Al(CH$_3$)$_2$Cl on Al-terminated RuAl(100) with 6.5 preadsorbed CH$_3$ per nm² (simulation cell of 1.07 nm² in the surface plane) was studied in rev-vdW-DF2 (remark: an adsorbed state may be short-lived), where its internal Al-C bond length of the adsorbate equals 1.96 Å and its internal Al-Cl bond length of the adsorbate equals 2.15 Å.